Calculated properties

formula  case  method  remark  result
elementary step SiH2I2* → SiH2I* + I* over Ni/Si-terminated NiSi(111) with 7.8 Ni adatoms per nm²  A = 1.16 nm²  RPBE//rev-vdW-DF2  the surface itself rearranges; an adsorbate has partly split; an adsorbed state may be short-lived; it may split as it lands; the path may rise further; only an estimate, as no saddle converged; further bonds break past the saddle  ETS − EIS, with the adsorbed reactant as initial state 0.02 eV
dissociation of adsorbed HCOOH into adsorbed COOH and H on the Ru(0001) surface precovered with 1.9 MeCp ligands per nm²  A = 1.59 nm²  rev-vdW-DF2  this method missed its lab check on clean surfaces' barriers  ETS − EIS, with the adsorbed reactant as initial state 0.22 eV; Ea of the reverse step, with the products adsorbed apart as the reference 1.20 eV
Ir(CH2CHCH2)3(ads) → Ir(CH2CHCH2)2(CH2CHCH)(ads) + H(ads) on Ir(211) at a H precoverage of 5.5 nm⁻²  A = 1.82 nm²  optB88-vdW//rev-vdW-DF2  the same calculation in rev-vdW-DF2 missed its lab check on clean surfaces' barriers; the barrier may be too high, as the path starts above the reactants' lowest state  ETS − EIS, with the adsorbed reactant as initial state 0.60 eV; change in apparent activation energy relative to the clean surface, both measured from the gas phase 2.39 eV
Al(CH2CHCH2)Cl* dissociation to AlCl* + CH2CHCH2* on Ni2Al3(10-11)-Al  -  rev-vdW-DF2  this method missed its lab check  ETS − EIS, with the adsorbed reactant as initial state 0.76 eV
reaction Mo((CH3)3CN)2(N(CH3)2)2* → Mo(CH3C(CH2)(CH3)N)((CH3)3CN)(N(CH3)2)2* + H* on Mo(321) precovered with 7.8 H per nm²  A = 1.67 nm²  rev-vdW-DF2  this method missed its lab check on clean surfaces' barriers  ETS − EIS, with the adsorbed reactant as initial state 0.57 eV; TS energy vs. gas-phase reactant -3.55 eV; change in apparent activation energy relative to the clean surface, both measured from the gas phase 0.53 eV
the reaction AlHI2* → AlI2* + H* on Al-terminated NiAl(100)  -  r2SCAN+rVV10//rev-vdW-DF2  the same calculation in rev-vdW-DF2 missed its lab check  ETS − EIS, with the adsorbed reactant as initial state 0.37 eV; TS energy vs. gas-phase reactant -2.71 eV
dissociation of adsorbed SiClF into adsorbed SiF and Cl on the Co/Si-terminated CoSi2(110) surface  -  rev-vdW-DF2  this method missed its lab check  ETS − EIS, with the adsorbed reactant as initial state 0.35 eV
reaction Ru(chd)(CO)* → Ru(chd)* + CO* on Al/Ru-terminated RuAl(110)  chd: 1,3-cyclohexadiene  rev-vdW-DF2  this method missed its lab check  ETS − EIS, with the adsorbed reactant as initial state 0.38 eV